tetragonal Pb₅Te₄Se (space group I4/mmm, no. 139) was studied in r²SCAN+rVV10 shifted to the HSE06 gap, where its calculated absorption threshold measured from the band-gap energy equals 0.28 eV, its photon energy at which the direct absorption coefficient reaches 10 μm⁻¹ equals 1.66 eV, its coefficient of direct absorption for 589 nm light equals 58 per μm and its ideal solar cell efficiency η (thickness L = 0.5 μm, direct absorption) equals 22.6 %.
Within r²SCAN+U shifted to the HSE06 gap, tetragonal Ba₂SrCr₂O₆ (space group I4/mmm, no. 139) is found to have a calculated absorption threshold measured from the band-gap energy of 0.07 eV, a photon energy at which the direct absorption coefficient reaches 10 μm⁻¹ of 3.70 eV, a coefficient of direct absorption for 589 nm light of 4.9 per μm and an ideal solar cell efficiency η (thickness L = 0.5 μm, direct absorption) of 20.6 %.
Within r²SCAN+rVV10 shifted to the HSE06 gap, KNaHgTe2 (space group I-4m2) is found to have a calculated absorption threshold measured from the band-gap energy of 0.04 eV, a photon energy at which the direct absorption coefficient reaches 10 μm⁻¹ of 2.01 eV, a coefficient of direct absorption for 589 nm light of 13 per μm and an ideal solar cell efficiency η (thickness L = 0.5 μm, direct absorption) of 27.5 %.
tetragonal K₂YbMgP₂ (space group P4̄m2, no. 115) was studied in r²SCAN shifted to the HSE06 gap + spin-orbit coupling, where its calculated absorption threshold measured from the band-gap energy equals 0.02 eV, its photon energy at which the direct absorption coefficient reaches 10 μm⁻¹ equals 1.39 eV, its coefficient of direct absorption for 589 nm light equals 20 per μm and its ideal solar cell efficiency η (thickness L = 0.5 μm, direct absorption) equals 32.1 %.
Within r²SCAN+rVV10 shifted to the HSE06 gap, CsTiAt3 (space group P63/mmc) is found to have a calculated absorption threshold measured from the band-gap energy of 0.26 eV, a photon energy at which the direct absorption coefficient reaches 10 μm⁻¹ of 3.92 eV, a coefficient of direct absorption for 589 nm light of 0.00 per μm and an ideal solar cell efficiency η (thickness L = 0.5 μm, direct absorption) of 8.1 %.
Within r²SCAN shifted to the HSE06 gap, monoclinic Cs₂Bi(CO₃)₂ (space group C2/m, no. 12) is found to have a calculated absorption threshold measured from the band-gap energy of 0.02 eV, a photon energy at which the direct absorption coefficient reaches 10 μm⁻¹ of 2.14 eV, a coefficient of direct absorption for 589 nm light of 0.00 per μm and an ideal solar cell efficiency η (thickness L = 0.5 μm, direct absorption) of 3.1 %.
Within r²SCAN shifted to the HSE06 gap, Ba3ScNp2O9 (space group Cm) is found to have a calculated absorption threshold measured from the band-gap energy of 0.83 eV, a photon energy at which the direct absorption coefficient reaches 10 μm⁻¹ of 3.38 eV, a coefficient of direct absorption for 589 nm light of 0.00 per μm and an ideal solar cell efficiency η (thickness L = 0.5 μm, direct absorption) of 1.6 %.
monoclinic Sr₆Co₅O₁₅ (space group C2, no. 5) was studied in r²SCAN+U shifted to the HSE06 gap, where its calculated absorption threshold measured from the band-gap energy equals 0.04 eV, its photon energy at which the direct absorption coefficient reaches 10 μm⁻¹ equals 3.33 eV, its coefficient of direct absorption for 589 nm light equals 0.00 per μm and its ideal solar cell efficiency η (thickness L = 0.5 μm, direct absorption) equals 11.5 %.